crystal & space group & theory & remark & net magnetization [μ_B/atom] \\
\hline
Zr3Re3O & Fd-3m, cubic & r2SCAN & - & 0.00 \\
Cu3TiTa3O11 & R-3c, rhombohedral & r²SCAN+U & - & 0.00 \\
Li3Ti4O8 & Pmm2 & r2SCAN & - & 0.01 \\
MgGe4Se2 & R-3m & HSE06+D3 & - & 0.00 \\
Cd2AsP & P21/c, monoclinic & HSE06 & - & 0.00 \\
Sc2Se & P-3m1 & r2SCAN & - & 0.00 \\
NbTe3 & Cmcm & r²SCAN+rVV10 & - & 0.00 \\
Rh2B & P42/mnm, tetragonal & HSE06 & - & 0.31 \\
Ca3MgAl6O13 & R3m, rhombohedral & r2SCAN & - & 0.00 \\
FeAlBP3O12 & P63, hexagonal & r²SCAN+U & - & 0.00 \\
KSbS2 & C2/c, monoclinic & r2SCAN & - & 0.00 \\
KNa3Ta4Si8O28 & P1, triclinic & r2SCAN & - & 0.00 \\
Ba4SrRh2Pd2Ge4H5F & Imm2 & PBEsol & - & 0.00 \\
VRuSi & P63/mmc & r2SCAN & - & 0.00 \\
MgPtSn & P-62m, hexagonal & r2SCAN & - & 0.00 \\
Be3Si3O6N2 & R3, rhombohedral & r2SCAN & - & 0.00 \\
LaSc2Te4 & Cmcm, orthorhombic & r²SCAN+rVV10 & - & 0.00 \\
Zn2OSe & I-42d, tetragonal & HSE06 & - & 0.00 \\
BaSnF6 & R-3, rhombohedral & r2SCAN & - & 0.00 \\
AuIn4Te2 & P-3m1, trigonal & r²SCAN+rVV10 & - & 0.00 \\
Cu2TiSe3 & Pmmn & r2SCAN & - & 0.00 \\
Lu2CdO4 & Fd-3m, cubic & r2SCAN & - & 0.00 \\
Au2Hg & Immm, orthorhombic & r²SCAN+rVV10 & - & 0.00 \\
Pt4HgZn3 & P4/mmm, tetragonal & r2SCAN & - & 0.00 \\
SrLaTiTaO4N2 & P21 & HSE06 & - & 0.00 \\
Be12SiB6 & Cm, monoclinic & PBEsol & - & 0.00 \\
NiCrO2 & P21/m & r2SCAN & the magnetic order is undecided & 0.50 \\
LaSc2RhTe6 & Cmc21, orthorhombic & HSE06 & - & 0.00 \\
zircon-type ZrSiO4 & - & HSE06 & - & 0.00 \\
IrTe5 & P-3m1, trigonal & vdW-DF-cx & - & 0.00 \\
HgGa4P4Se & R3m, rhombohedral & r2SCAN & - & 0.00 \\
Al2O2Se & Cmc21, orthorhombic & r²SCAN+rVV10 & - & 0.00 \\